First-principles data

1. Y5PdTe4, (110) film, about 13 Å thick (on the ordered crystal's own axes), with S for the outermost Te: hybrid DFT (HSE06) work function 2.85 eV
2. Nb3V2C2N3 in #156, Mo_Nb center (site 1 of 3), sublattice concentration 1/12: DFT (r2SCAN) lattice constant a 2.910 Å, lattice constant c 13.86 Å, mean distance from the doped site to its 6 nearest neighbours 2.198 Å, change in volume per atom -0.541 %
3. KCdBiCl6 in #149: hybrid DFT (HSE06) computed smallest direct gap 4.997 eV
4. ZnCN2 in C2, Se substituting for N, 1 in 16: DFT (r2SCAN) substitution energy 2.53 eV
5. CaPtGa in P-6m2, (11-20) surface, 8.6 Å film: DFT (r2SCAN) mean distance to the nearest neighbour 2.621 Å, distance between the film's outermost nuclei 6.767 Å, shortest distance between two atoms 2.422 Å
6. Au2AgZn4 in #12: DFT (LDA) density of states within about 0.4 eV of the Fermi level 0.260 states/eV per atom
7. TaSn2PtSe8 in #6, V_Se⁰ center (site 6 of 8), 36 atoms per supercell: DFT (r2SCAN) density of states within about 0.4 eV of the Fermi level 0.221 states/eV per atom
8. MoNi2 in #191: r²SCAN+rVV10 density of states within about 0.2 eV of the Fermi level 0.794 states/eV per atom, mean Fermi velocity 4.383 10⁵ m/s
9. Ag2Ga2GeO6 in C2/m: WC hole mass (harmonic mean over directions) 1.707 m_e
10. Hf2Mo3Cr in #166, Mo_Cr⁰ center, vs. pure elements, 24 atoms/cell: DFT (r2SCAN) formation energy -0.44 eV
11. NaAlPb2O6 in #146, Pd_Na center, sublattice concentration 1/4: DFT (PBEsol) substitution energy 3.39 eV
12. Cs4TeSSe4 in Cm: MS0 computed band gap 1.46 eV